Within binary-encounter-Bethe (BEB) theory on Hartree-Fock orbitals with an ωB97M-V threshold, gaseous Co(MeCp) (name: (methylcyclopentadienyl)cobalt) (remark: not checked against measurements; Hartree-Fock's electronic state may differ from DFT's) is found to have a maximum total ionisation cross section by electron impact of 17.1 Å² and a position of the maximum in the electron ionisation cross-section of 80 eV. Sn-alloyed polar Pca2₁ ZrO2 with Sn on 12.5% of cation sites (fully relaxed (zero stress), one Zr28Sn4O64 SQS realization, single ferroelectric domain, Voigt axes 1 ∥ long lattice vector and 3 ∥ P counted from fluorite) was studied in HSE (remark: not checked against measurements), where its C44 equals 86 GPa, its C55 equals 56 GPa and its C66 equals 107 GPa. Within HSE06 on r2SCAN geometries, an O atom (bonded to 1 In, 1 Ga and 1 Zn; 3.65 Å from the defect) at an O vacancy (charge +2; the missing O was bonded to 2 Ga and 1 Zn; nearest metals Zn at 2.8 Å, Ga at 3.0 Å, Ga at 3.1 Å, Ga at 3.1 Å and Zn at 3.1 Å) in low-density non-crystalline InGaZnO4 (mass density 5.24 g/cm³) (remark: such values missed their lab check; a learned potential made the glass; includes a lasting rearrangement of the glass) is found to have a ¹⁷O quadrupole coupling constant (C_Q) of 6.50 MHz. Within HSE, C on Si's site next to interstitial N in diamond cubic Si in Fd-3m (in its lowest form at each charge) (remark: a charge isn't stable at this strain) is found to have a defect level (0/-1) above E_v with -2% biaxial strain in the (001) plane, in the energetically preferred orientation of 1.321 eV and a defect level (0/-1) above E_v with +2% biaxial strain in the (001) plane, in the energetically preferred orientation of 0.896 eV. Within transition-state theory on rev-vdW-DF2//r2SCAN+rVV10, the reaction OH* + HCOOH → O2CH* + H2O on amorphous SiO2 with 4.1 OH/nm² (lateral cell area 1.45 nm², under 10 Pa of gas) (remark: not checked against measurements; one patch of a glass that a learned potential made; other bonds change too; the slab has a lower form; with estimated vibrations) is found to have an E_a for desorption of the gaseous product (Arrhenius, 250 °C) of 0.43 eV and a base-10 logarithm of the product desorption rate constant in s⁻¹ at 250 °C of 11.6. Within HSE06 band edges on the r2SCAN+rVV10 line-up, the short-circuited Pt(111)/Pca2_1-Hf0.5Zr0.5O2(001)/Pt(111) heterostructure (ferroelectric: ordered alloy, 8 cation layers, single domain, electrodes: FCC Pt strained to the ferroelectric, interfaces: abrupt, polarization reference: cubic fluorite) (remark: this method missed its lab check; the electrode is strained by up to 5.7%; an electrode reconstructed) is found to have an electron SBH at the interface on the tail side of the polarization vector of 3.22 eV, a φ_Bn at the interface where P points from the film into the electrode of 3.34 eV, a hole SBH at the interface on the tail side of the polarization vector of 2.53 eV and a p-type SBH (polarization into the interface) of 2.41 eV. the reaction Al(CH3CH(CH2)CH3)2* → Al(CH3CH(CH2)CH3)* + CH3CH(CH2)CH3* on Al-terminated RuAl(100) was studied in r2SCAN+rVV10//rev-vdW-DF2 (remark: this method puts whole depositions too far uphill), where its ΔE_rxn (species adsorbed separately) equals 0.58 eV. The reaction N-Hf(NMe2)3* + NH3 → N-Hf(NH2)(NMe2)2* + HNMe2 (co-reactant's ligand exchange; following N-H* + Hf(NMe2)4 → N-Hf(NMe2)3* + HNMe2; the grafted Hf is bonded to one NH and one NH2 of the surface) on β-Si3N4(0001) surface with 6.0 NH2/nm² and 6.0 NH/nm² (surface supercell of 1.50 nm²) was studied in ωB97M-V//r2SCAN+rVV10 (remark: r2SCAN+rVV10 missed its lab check on barriers), where its transition-state energy relative to the adsorbed state equals 1.03 eV, its relative energy of the transition state (zero = separated reactants) equals 0.35 eV and its reverse barrier from the adsorbed products equals 0.51 eV. Within PBE0-D3(BJ)//ωB97X-D3(BJ), the gas-phase dissociative electron attachment e⁻ + Rh(thd)(CO)2 → Rh(CO)2⁻ + thd (thd: 2,2,6,6-tetramethyl-3,5-heptanedionato) (remark: not checked against measurements) is found to have a reaction threshold energy from thermochemistry at 0 K of 2.15 eV. Within PW6B95-D3(BJ)//ωB97X-D3(BJ), the gas-phase protolysis NiCp2 + HCOOH → Ni(HCOO)Cp + CpH (remark: the same calculation in ωB97M-V missed its lab check on activation energies) is found to have an enthalpic barrier at 298 K from infinitely separated reactants along the triplet reaction path of 74.2 kJ mol⁻¹. Within r2SCAN+rVV10, the reaction Si-O + H2O → Si-OH + H-O of one molecule with one Si-O bond in methyl-terminated OSG (SiCOH) with Me/Si ≈ 0.33 (Si30C10O55H30 cell) (one bond chosen as representative, 1.6 Å long, coordination 4 O at the attacked Si and 2 Si at the leaving O, angle at that O 164°) (remark: barely checked against measurements; the glass is a bond-switching model; probably about 0.2 eV too low, to judge by coupled cluster on molecules; a higher saddle may lie on the way) is found to have a transition-state energy relative to the gas-phase molecule and pristine glass of 1.51 eV and an energy barrier relative to the most stable pre-reaction complex at the bond of 1.93 eV. phosphorus-doped monoclinic HfO2, S.G. P21/c, cation-site fractions 12.5% P and 3.12% compensating vacancies (stress-free, Hf27P4O64 SQS supercell, one configuration) was studied in r2SCAN+rVV10, where its calculated density equals 9.019 g/cc and its effective polar vibrational mode frequency equals 340 cm-1. The reaction SiH4(g) → SiH3* + H* (dissociative adsorption; SiH3 goes to the N atom and H to the In atom) at two bonded surface atoms (bare In and bare N) on clean InN (10-10) (surface supercell of 1.61 nm²) was studied in rev-vdW-DF2//r2SCAN+rVV10 (remark: not checked against measurements), where its binding energy before reaction (negative if bound) equals -0.37 eV and its E(product) − E(separated reactants) equals -2.33 eV. Within DFT-LDA, Pca2₁ HfO2 with Zr on 25% of cation sites, the dopants filling neighbouring cation planes one after another along a (no applied stress, Hf24Zr8O64 model cell, single-domain crystal, axis convention: 1 the longest axis, 3 parallel to P on the fluorite-referenced branch) (remark: not checked against measurements) is found to have a C44 of 94 GPa, a C55 of 101 GPa and a C66 of 142 GPa. Within PBE0-D3(BJ), the gas-phase reaction Sn(dmamp)2 + NH3 → Sn(NH2)(dmamp) + Hdmamp (dmamp: 1-dimethylamino-2-methyl-2-propoxo) is found to have an imaginary frequency of the transition state (absolute value) of 666 cm-1, a breaking N-H bond length in the transition state of 1.378 Å, a breaking Sn-O bond length in the transition state of 2.356 Å, a transition-state O-H bond length (bond being formed) of 1.127 Å and a transition-state Sn-N bond length (bond being formed) of 2.246 Å. Within ωB97M(2)//PBE0-D3(BJ), the gas-phase reaction Ni(acac)2 + NH3 → Ni(NH2)(acac) + Hacac (acac: acetylacetonato) (remark: not checked against measurements; a ground state's spin is unsure) is found to have a heat of reaction at 298 K (ΔH, negative if exothermic) of 158.2 kJ mol⁻¹.